Computed values

crystal & space group & case & theory & remark & result \\
\hline
WMoSSe₃ & P2₁/m, No. 11 & - & rVV10 & doubtful & effective mass of electrons 0.80 m₀ \\
NbV₄W₅ & P4/mmm, No. 123 & (1 1 0) face, d_slab = 4.4 Å & HSE & doubtful: it includes the strain energy of another functional's geometry & surface energy 3.2 J/m² \\
Mg₄PtSi₂ & R3̄m, No. 166 & - & r²SCAN+SOC & - & electronic density of states near the Fermi level (within about 0.4 eV) 0.334 states/eV per atom \\
strontium metavanadate (SrV₂O₆) & C2/c, No. 15 & - & HSE & - & calculated lowest direct band-gap energy E_dir 4.791 eV \\
Li₂MnBr₅ & Cm, No. 8 & - & r²SCAN+rVV10 & - & calculated widest gap in the density of states around E_F 1.275 eV; calculated energy gap between occupied and unoccupied states 0.915 eV \\
VZnPt₇ & Imm2, No. 44 & - & HSE & - & cell volume per atom 15 Å3/atom \\
FeNiGa₆ & Pmn2₁, No. 31 & - & SCAN+rVV10 & doubtful: it includes the strain energy of another functional's geometry & E_form -0.2 eV per atom \\
Cs₂KI₃ & P3̄m1, No. 164 & (112̄0) face, d_slab = 7.9 Å & GGA-PBEsol & - & surface energy 0.2 J/m² \\
NbTi2SiC4 & Pm & - & HSE & doubtful: the cells may differ in a second way, such as a distortion that only some of them made, so their differences needn't come from the stated change & electronic density of states near the Fermi level (within about 0.4 eV) 0.233 states/eV per atom \\
RuRh₂Pd & P4/mmm, No. 123 & - & r²SCAN & - & E_form 0.0 eV per atom \\
Sc₂InN & Cmcm, No. 63 & (0 0 1) face, d_slab = 4.5 Å & r²SCAN & - & E_vac − E_F 3.2 eV \\
phi-AgIn₂ & - & point defect Au_Ag, substitution level 1/8 & r²SCAN & - & average distance from the dopant site to its 10 nearest neighbors 2.930 Å; relative change in volume per atom -0.100 % \\
OsSbTe & P2₁/c, No. 14 & (0 0 1) face, d_slab = 9.2 Å & DFT-LDA & - & E_vac − E_F 4.9 eV \\
monoclinic indium germanate & - & point defect Mo_In, substitution level 1/6 & PBEsol+DMFT & - & maximum long-time d-shell magnetic moment in the paramagnetic phase 2.791 μ_B; largest instantaneous d-electron local moment 2.949 μ_B \\
LiMnPO5 & P-1 & Si substituting for P, 1 in 4 & r²SCAN & - & net μ_spin per cell 1 μ_B; largest local spin magnetic moment μ_spin 2.446 μ_B \\
CoPdP & P4/nmm & - & GGA-PBEsol & - & E_form -0.7 eV per atom \\
Zn₂Cr₃AlSe₈ & R3̄m, No. 166 & point defect v_Se⁰ (next to 1 Al, 2 Cr and 1 Zn), pure-element reservoirs, 28-atom supercell & GGA-PBEsol & - & formation energy 3.2 eV \\
NiGeP₃ & Cc, No. 9 & (0 1 0) face, d_slab = 15.8 Å & HISS & - & calculated band-gap energy 0.0 eV \\
RbICl & P1̄, No. 2 & (1 0 0) face, d_slab = 18.3 Å & DFT-LDA & - & IP 5.5 eV \\
TaOI2 & - & neutral Ta vacancy in a sheet, 32-atom cell & r²SCAN & - & E_vac − E_F 5.1 eV \\
CaAgGe₂ & Pnma, No. 62 & - & MACE-MPA-0 (machine-learned potential) & - & shear modulus (VRH average) 22.47 GPa; Young's modulus (Voigt–Reuss–Hill average) 58.68 GPa; VRH Poisson's ratio 0.306; polycrystalline longitudinal sound velocity 3.800 km s⁻¹; S-wave velocity of the polycrystalline material 2.009 km s⁻¹; Debye temperature from elastic constants 239.1 K \\
CdHg₄SSe₄ & Imm2, No. 44 & (0 1 0) face, d_slab = 6.5 Å & GGA-PBEsol & - & conduction band minimum below the vacuum level 4.6 eV \\
HfPtGa₆ & R3̄m, No. 166 & - & SevenNet-l3i5 (machine-learned potential) & doubtful: it relaxed to a cell whose proportions differ from the given one's by over 8% & B_0 83 GPa \\
Si₂Se & - & point defect Si_Se⁰ in a sheet, 24 atoms per supercell & HSE & - & conduction band minimum below the vacuum level 4.5 eV \\